NaHg7 (Fm-3m) was studied in anisotropic Eliashberg theory in r²SCAN, where its r2SCAN superconducting critical temperature from the anisotropic Eliashberg equations equals 1.9 K. In5Zn (#140) was studied in Meep, on r²SCAN, where its ER of the wire-grid polarizer (WGP) at 248 nm equals 12.9 dB and its transmittance of the wire-grid polariser at a wavelength of 248 nm equals 48 %. Within r2SCAN, AlTi3O (#221) (remark: the magnetic order is undecided) is found to have a largest site-resolved magnetic moment of 0.28 μ_B, a saturation magnetic polarisation J_s of 0.24 T, a magnitude of the spin polarization at the Fermi level of 31 % and an energetic preference for ferromagnetism over the lowest-lying alternative ordering of 2 meV per magnetic atom. Within r²SCAN's bands fitted to HSE06's (with spin-orbit coupling), defect chalcopyrite mercury gallium telluride (#82) is found to have an E_g of the adopted band structure in HSE06 with spin-orbit interaction of 1.25 eV. Within r²SCAN+rVV10, Mg2Ga2Se5 (P-3m1) is found to have a formation energy from the elements of -1.04 eV/atom. Within Boltzmann equation in the hybrid HSE06, MnMgTe2 (#115) (temperature: 300) is found to have a mean ratio of phonon linewidth to phonon frequency at 300 K from the Boltzmann equation with HSE06 force constants of 0.99 % and a wave-like tunneling fraction of κ_L at 300 K from the Boltzmann transport equation with HSE06 of 0.42 %. BiYCaSrO6 (#2) (gap: own, wavelength: 589, thickness: 500) was studied in r²SCAN with independent particles and r²SCAN's gap, where its polarization anisotropy of the absorption onset equals 0.03 eV, its absorption coefficient at 589 nm equals 0.00 per μm, its photovoltaic efficiency limit for an absorber thickness of 500 nm equals 3.0 %, its ion-clamped dielectric constant within the independent-particle approximation (IPA) equals 4.29 and its reciprocal dispersive power equals 11.9. Au2Pt2Mg7(110) surface (#139) was studied in r2SCAN, where its work function Φ equals 4.14 eV. Within ensemble Monte Carlo (on r²SCAN's valleys corrected by HSE06), Li3LaAs2 (P-3m1) is found to have a percentage fall in electron velocity from its maximum on doubling the field of 22 %, an electron v_d,max of 1.13 10⁷ cm/s, a field strength at which the electron drift velocity rises to 90% of its maximum of 67 kV/cm, an electron mobility parallel to the electric field (Monte Carlo) of 210 cm²/(V s), an electric field at peak electron drift velocity of 97 kV/cm and a mean electron energy ⟨E⟩ (F = 100 kV/cm) of 0.260 eV. Ni13Co3 (#38) was studied in r²SCAN+rVV10, where its second-highest principal plasma energy divided by the highest equals 0.95, its fraction of incident solar radiation absorbed by a flat surface equals 27 %, its plasmonic quality factor −ε_1/ε_2 at 800 nm equals 0.45, its spectral reflectance at 800 nm equals 71 % and its polarization contrast in reflectance at 800 nm equals 2 points. ordered Ga0.5Al1.5O3 (#146) was studied in r²SCAN+U, where its clamped-ion dielectric permittivity ε(∞) equals 3.28, its lowest zone-centre optical mode frequency equals 221 cm-1 and its frequency of the highest optical mode at the Γ point (LO–TO splitting included) equals 857 cm-1. AlMo5V6 (#71) was studied in r2SCAN, where its magnetic moment equals 0.00 μB per atom. rutile titanium dioxide was studied in r²SCAN with independent particles and HSE06's gap, where absorption reaches 1 per μm (remark: 0.49 eV above the gap), where its E(α = 1 μm⁻¹) equals 3.93 eV. Ca3Ge2O7 (#36) (temperature: 300, grain: 20, mass of: Ca, mass: 70.8) was studied in Boltzmann equation in r²SCAN, with Ca's mass set to 70.8, where its coherence fraction κ_C/(κ_P + κ_C) at 300 K from r2SCAN BTE calculations with one element's mass modified equals 17.34 %, its four-phonon contribution to the total scattering rate of heat-carrying phonons at 300 K with one element's mass modified (BTE, r2SCAN) equals 8.6 %, its mean free path above which phonons carry half of the heat at 300 K (Boltzmann transport equation, r²SCAN, altered mass for one element) equals 35.1 nm, its lattice thermal conductivity along the a axis at 300 K from the Boltzmann transport equation in r2SCAN with the atomic mass of one element changed equals 3.96 W/m-K, its phonon thermal conductivity along the b axis at T = 300 K from r²SCAN Boltzmann transport calculations with the mass of one atomic species modified equals 4.28 W/m-K and its phonon thermal conductivity in the c direction at 300 K from the BTE with r2SCAN force constants and one element assigned a different mass equals 4.42 W/m-K. Within phonons at Γ and the response to a field (r²SCAN+U), Ni3Mg2O8 (#12) is found to have a static dielectric constant ε_s (AMSET input) of 11.6 and an effective polar phonon energy of 63 meV. Ru3GdB2 (#191) was studied in r2SCAN, where its formation energy from the elements equals -0.48 eV/atom. Within r²SCAN+rVV10, CdSnSbAs (Cc) is found to have a shear modulus of elasticity of 22 GPa and a modulus of elasticity in tension of 59 GPa. Sn2Be2As3P (#5) was studied in HSE06, where its theoretical band gap E_g equals 1.37 eV. Within r²SCAN+rVV10, barium tritelluride (#113) is found to have a formation energy from the elements of -1.08 eV/atom. Within r²SCAN+rVV10, Ti2CaO4 (#63) is found to have a plasma frequency ω_p along a of 2.74 eV, a Drude plasma frequency for E ∥ b of 1.00 eV, a c-axis plasma frequency of 1.97 eV and a largest principal plasma frequency of 2.74 eV. Ga3Ba3N5 (#15) was studied in r2SCAN, where its theoretical band gap E_g equals 1.93 eV. The (210) surface of BiPtTe (P213) was studied in r²SCAN+rVV10, where its work function Φ equals 4.45 eV. Cu2SiSe3 (Cc) was studied in r2SCAN, where its magnetic moment equals 0.00 μB per atom. Within r2SCAN, ZnBa2Sb2 (#72) is found to have a phonon thermal conductivity κ_ph in the direction where it is highest, from the Boltzmann equation with r2SCAN at 300 K of 1.69 W/m-K.